HSE06 (relaxed in HSE06) gives an O vacancy in amorphous InGaZnO4 of low density (5.53 g/cm³) (168-atom sample no. 3, Fermi level at the conduction band minimum, against ½O2) (remark: a learned potential made the glass; not checked against measurements; corrected for the glass's own relaxation) a ΔE$_f$(min) + ΔE$_m$(long-range) for charge state +2 of 3.80 eV.